Simulation summary

## IrAl(110)/α-quartz SiO2(0001) CSL heterointerface (O-terminated SiO2) with interstitial H, most favourable interstitial site, a single solute atom per 1.27 nm², 10:6 in-plane cell ratio, misoriented by 0°, SiO2 strained 1.4%/-0.6%
r2SCAN results
remark: not checked against measurements; an idealized interface, with no sites tried inside the SiO2; the partner has distorted; the host has moments that may be an artifact
segregation energy, E_seg, with the solute at an interstitial site in bulk IrAl as reference (negative for attraction): -2.73 eV

## amorphous mixed oxide of indium, gallium and zinc in the atomic proportions 3:2:1, O atom (bonded to 2 In and 1 Ga; 3.98 Å from the defect) at interstitial H (charge -1; as a hydroxyl; nearest metals Ga at 2.4 Å, In at 2.5 Å, In at 2.8 Å, In at 3.0 Å and In at 3.6 Å)
LAK on r2SCAN geometries results
remark: such values missed their lab check; a learned potential made the glass; it may ionize in a larger cell; metals trap two of the electrons, and in HSE06 such forms are almost never as stable as charge +1
NQCC C_Q for ¹⁷O: 5.16 MHz

## monoclinic HfO2 in P21/c, Ba on Hf's site next to Ba on Hf's site, in its lowest form at each charge
DD-r2SCAN results
remark: not checked against measurements
algebraically smallest eigenvalue of P_ij, the elastic dipole tensor, in the -4 charge state with E_F at the valence-band edge (positive if the crystal expands): 13.9 eV
second-largest principal value of the elastic dipole tensor P_ij at q = -4 with the Fermi level at the valence band edge (positive sign for expansion): 46.9 eV
P_1 in the -4 charge state for E_F = E_v (elastic dipole principal values ordered P_1 ≥ P_2 ≥ P_3, positive for dilatation of the crystal): 51.5 eV

## InGaZnO4 quenched into the amorphous state at 3 K ps⁻¹, In atom (with a share of the trapped electrons; neighbours O at 2.19, 2.19, 2.37 and 2.38 Å; nearest metal Ga at 2.64 Å; 4.89 Å from the defect) at an O vacancy holding one H (charge -1; as H on metal; the missing O was bonded to 1 In, 1 Ga and 1 Zn; nearest metals Zn at 1.7 Å, In at 2.0 Å, Ga at 2.6 Å, Ga at 3.4 Å and Ga at 3.6 Å)
r2SCAN results
remark: not checked against measurements; a learned potential made the glass; metals trap two of the electrons, and in HSE06 such forms are almost never as stable as charge +1; without the cell's charged background, about 0.2 eV higher per unit of positive charge; with the core hole its sign may differ
initial-state indium 1s core-electron binding energy minus its mean value in the film without defects: 0.26 eV
In 1s binding energy shift without final-state effects, relative to the same atom in the absence of the defect: -0.07 eV